crystal  symmetry  case  functional  remark  result
AlN (aluminum nitride)  -  Al self-interstitial, total magnetic moment 1 μB for q = 0 and 0 μB for q = -1, metastable configuration at q = 0  DFT-HSE06  such energies were too low in their lab check  vertical photoionization energy for electron emission from charge state -1 1.65 eV; Eem for hole capture at q = -1 (vertical, if radiative) 3.94 eV
β-Ga2O3  C2/m, monoclinic  pair made of a Mg-for-Ga substitution and a Ga vacancy defect, 4-fold O-coordinated Ga site (mean distance 1.84 Å) and 4-fold O-coordinated Ga site (mean distance 1.84 Å), total magnetic moment 1 μB for q = +1 and 2 μB for q = 0, metastable configuration for q = 0  DD-r2SCAN  the same atoms are lower as another defect; one charge is never the lowest (negative U); the pair isn't bound at some charges; such values missed their lab check  vertical photoionization energy for electron emission from charge state 0 5.11 eV
corundum (Al2O3)  -  pair made of a Ga-for-Al substitution and an O vacancy defect, net spin moment: 1 μB for charge -1, 0 μB for charge -2  DFT-HSE06  such energies were too low in their lab check  vertical photoionization energy for electron emission from charge state -2 2.32 eV; Eem for hole capture at q = -2 (vertical, if radiative) 5.79 eV
baddeleyite-type HfO2  -  pair made of a Nb-for-Hf substitution and a Si-for-Hf substitution, total magnetic moment 2 μB for q = -1 and 1 μB for q = -2, metastable configuration at q = -2  DD-r2SCAN  such values missed their lab check  vertical photoionization energy for electron emission from charge state -2 1.50 eV